Calculated properties

1. Hg1 Ni1 Pt4 (P4/mmm): PBEsol+DMFT maximum dynamically screened moment of a d shell in the paramagnetic state 0.382 Bohr magnetons, instantaneous d-shell moment (maximum over sites) 1.064 Bohr magnetons, quasiparticle mass enhancement 1.341